Simulation summary

uncovered (110) face of tungsten, C atom (in C8H23N4Ti; bonded to 3 H and N; one of 6 alike) of reacted Ti(NMe2)4 (split into C8H23N4Ti (on W) and H (on W)), adsorption density 0.88 nm⁻² | PBEsol ΔSCF on r2SCAN+rVV10 geometries (remark: not checked against measurements; other products may be lower; the hole is probably overscreened in this small cell; a charge-transfer final state, so the main line may lie higher) | core-level C 1s binding-energy shift (relative to C bonded to 3 H and N in gaseous Ti(NMe2)4, a mean over 8 such atoms, after adding the adsorbate-free surface's work function): 0.48 eV